DFT results

Q: What does DFT (LDA) give for Co₄RuNi in P6̄m2?
A: The formation energy is 0.09 eV/atom.

Q: What does rev-vdW-DF2 give for TiSn2PtTe8 in Cm?
A: The formation energy is -0.32 eV/atom.

Q: What does DFT-r2SCAN give for USbS in I4/mmm (remark: doubtful: it includes the strain energy of another functional's geometry)?
A: The formation energy is -1.15 eV/atom.

Q: What does SevenNet-l3i5 (machine-learned potential) give for Nb3Cr in Immm (remark: doubtful: it relaxed to a cell whose proportions differ from the given one's by over 8%)?
A: The formation energy is 0.13 eV/atom.

Task: estimate the DFT-r2SCAN result for Mg₆TiO₈ in Fm3̄m.
Answer: formation energy -3.09 eV/atom

Task: estimate the DFT (LDA) result for LiBi₂NbO₆ in R3.
Answer: formation energy -2.18 eV/atom

Q: What does OFR2 give for Y₂FeAl₄Ge₂ in I4/mmm (remark: doubtful: it includes the strain energy of another functional's geometry)?
A: The formation energy is -0.62 eV/atom.

Q: What does WC give for Pb5CdSeTe5 in P3m1 (remark: doubtful: it includes the strain energy of another functional's geometry)?
A: The formation energy is -0.37 eV/atom.

Task: estimate the r2SCAN+rVV10 result for V₂Ti₄C₃N₃ in P3m1.
Answer: formation energy -0.93 eV/atom

Task: estimate the MACE-MPA-0 (machine-learned potential) result for PbZn₄Te₅ in I4/mmm.
Answer: formation energy -0.18 eV/atom

Q: What does DFT-r2SCAN give for Au₂SnBi in P6̄m2?
A: The formation energy is -0.06 eV/atom.

Task: estimate the PET-OMat-S (machine-learned potential) result for ScIr₂Cd in Fm3̄m.
Answer: formation energy -0.37 eV/atom

Task: estimate the DFT-PBEsol result for FrLiHgS2 in I-4m2.
Answer: formation energy -0.90 eV/atom

Task: estimate the DFT-r2SCAN result for Au₂CuSn in Fm3̄m.
Answer: formation energy 0.05 eV/atom

Q: What does DFT-PBEsol give for Zn₅SSe₃Te in R3m?
A: The formation energy is -0.38 eV/atom.

Task: estimate the DFT-PBEsol result for YAu2InAl in P4/nmm.
Answer: formation energy -0.59 eV/atom

Task: estimate the DFT-r2SCAN result for Fe₃TlGe₂ in P6/mmm (remark: not the ground state; doubtful).
Answer: formation energy 0.12 eV/atom

Task: estimate the DFT-HSE06 result for YFe2Al2 in I4/mmm (spins ferromagnetic) (remark: doubtful: the cell isn't fully relaxed).
Answer: formation energy -0.02 eV/atom

Q: What does r2SCAN+SOC give for Hf₂BAs in Cmcm?
A: The formation energy is -0.83 eV/atom.

Task: estimate the DFT (LDA) result for PbSb2O6-type SrSb₂O₆ (remark: doubtful: it includes the strain energy of another functional's geometry).
Answer: formation energy -2.23 eV/atom

Task: estimate the DFT-r2SCAN result for Ta2CrGe3C6 in P3m1.
Answer: formation energy 0.28 eV/atom

Q: What does DFT-HSE06 give for CuGa₄AlTe₈ in P4̄2m?
A: The formation energy is -0.44 eV/atom.

Q: What does RPA@r2SCAN give for LiTiIrSi in F-43m?
A: The formation energy is -0.81 eV/atom.

Task: estimate the DFT-PBEsol result for Ag₃TlHfS₄ in P4̄3m.
Answer: formation energy -0.59 eV/atom

Task: estimate the DFT-HSE06 result for Ti₄GaSn in P6̄m2 (remark: doubtful: it includes the strain energy of another functional's geometry).
Answer: formation energy -0.39 eV/atom

Task: estimate the rev-vdW-DF2 result for CoGeOS in P4/nmm.
Answer: formation energy -0.63 eV/atom

Task: estimate the MACE-MPA-0 (machine-learned potential) result for VPtGa in Cmcm.
Answer: formation energy -0.50 eV/atom

Q: What does DFT-PBEsol give for Sb₃NbO₇ in C222₁?
A: The formation energy is -1.76 eV/atom.

Q: What does DFT (LDA) give for Pd₂Ge in P6₃/mmc (remark: doubtful: it includes the strain energy of another functional's geometry)?
A: The formation energy is -0.41 eV/atom.

Q: What does DFT-HSE06 give for NaHgTe in C2/m (remark: doubtful: it relaxed to a cell whose proportions differ from the given one's by over 8%)?
A: The formation energy is -0.58 eV/atom.

Task: estimate the DFT-PBEsol result for Pd₂BiTe₃ in P3̄m1.
Answer: formation energy -0.34 eV/atom

Task: estimate the N12 result for Ag₃Cu₃Al in R3m (remark: doubtful: it includes the strain energy of another functional's geometry).
Answer: formation energy 0.03 eV/atom